formula	symmetry	method	remark	result
Au5AgCa4	P4/mmm	r²SCAN	-	plasma energy ħω_p 5.17 eV; rms band velocity at the Fermi level 7.04 ×10⁵ m/s; ρ_0 × λ 14.2 ×10⁻¹⁶ Ω m²; lowest plasma frequency ω_p 4.61 eV; Drude plasma energy (maximum over directions) 5.43 eV; resistivity scaling figure of merit ρλ for the best axis 12.6 ×10⁻¹⁶ Ω m²
PbAl3B4O12	R32	r²SCAN	-	number of 6s electrons per lead atom in filled states 1.5; occupied Pb 6s band centre relative to E_F -6.06 eV; number of 6p electrons per lead atom in filled states 0.9; occupied Pb 6p band centre relative to E_F -4.60 eV; number of 3p electrons per aluminum atom in filled states 0.7; occupied Al 3p band centre relative to E_F -5.67 eV
Fe2AgKBr8	P-3	r²SCAN+U+rVV10	-	effective hole mass parallel to the ab plane 6.2 mₑ; hole effective mass along the c axis 3.5 mₑ
Al4Y3Si2	P-62m	r²SCAN	-	second-order elastic constant C11 147 GPa; second-order elastic constant C12 55.5 GPa; second-order elastic constant C13 58.7 GPa; second-order elastic constant C33 147 GPa; second-order elastic constant C44 74.1 GPa
W6VNb	Cmmm	r²SCAN	-	B_0 286 GPa
Fe2MgF6	Pnnm	r²SCAN+U	-	average QTAIM atomic volume of Mg 4.5 Å3; average QTAIM atomic volume of Fe 9.9 Å3; average QTAIM atomic volume of F 14.7 Å3
AlTaO4	Pbcn	GW (G0W0@r²SCAN)	-	theoretical smallest valence-to-conduction band separation at the same k-point 5.64 eV; quasi-particle pole strength at the valence band top 0.77; quasiparticle renormalization factor Z at the CBM 0.81; theoretical fundamental gap including spin–orbit effects 5.48 eV; theoretical lowest direct energy gap with spin–orbit effects 5.61 eV
Zn4B6O12S	I-43m	r²SCAN + spin-orbit coupling	-	energy separation of the spin-split valence bands 0.00 meV; magnitude of the conduction-band spin splitting 0.00 meV
C12H21NO4	P1	r²SCAN+rVV10 shifted to the HSE06 gap	-	direct absorption onset at α = 1 μm⁻¹ 6.46 eV; theoretical offset of the absorption onset above the band gap 0.05 eV; direct absorption onset at α = 10 μm⁻¹ 7.36 eV; direct-transition absorption coefficient α(589 nm) 0.00 per μm; ideal solar cell efficiency for a 0.5 μm thick absorber with direct absorption only 0.0 %
RuMnBaP2	I-4m2	r²SCAN	metallic, and in good metals electrons carry most of the heat	B/G 1.73; longitudinal sound velocity 4.98 km/s; sound velocity v_T (shear mode) 2.85 km/s; average sound velocity 3.17 km/s; Debye temperature θ_D 349 K; minimum lattice thermal conductivity 0.82 W m⁻¹ K⁻¹
MnK2CsCl5	I4/mcm	r²SCAN+U+rVV10	-	K quadrupolar coupling constant C_Q (absolute value) 2.15 MHz; highest K NQR frequency 1.08 MHz; principal component of the electric field gradient at the manganese site -2.57 ×10²¹ V/m²; EFG asymmetry parameter η at the Mn site 0.00; Mn quadrupolar coupling constant C_Q (absolute value) 20.5 MHz; highest Mn NQR frequency 6.15 MHz
Zr4Cu3As8	P-4m2	r²SCAN	-	enthalpy of formation -0.73 eV per atom
IrTaP3O12	P1	r²SCAN	-	effective density of states for holes at T = 300 K 2.9e+20 cm⁻³; spacing between the uppermost valence band and the next one of like spin 0.04 eV; separation of the valence-band edges of the two spin channels 0.23 eV
Sn2RhMg4	Cmmm	r²SCAN	-	number of 4d electrons per rhodium atom in filled states 8.7; occupied Rh 4d band centre relative to E_F -2.44 eV; number of 5s electrons per tin atom in filled states 1.7; occupied Sn 5s band centre relative to E_F -7.85 eV; number of 5p electrons per tin atom in filled states 3.8; occupied Sn 5p band centre relative to E_F -2.97 eV
beta-ZnCl2	P21/c	HSE	-	theoretical smallest valence-to-conduction band separation at the same k-point 5.58 eV; theoretical fundamental gap including spin–orbit effects 5.56 eV
Ir4RhNi	P4/mmm	r²SCAN	-	plasma energy ħω_p 7.81 eV; rms band velocity at the Fermi level 5.81 ×10⁵ m/s; ρ_0 × λ 4.94 ×10⁻¹⁶ Ω m²; lowest plasma frequency ω_p 6.94 eV; Drude plasma energy (maximum over directions) 8.21 eV; resistivity scaling figure of merit ρλ for the best axis 4.47 ×10⁻¹⁶ Ω m²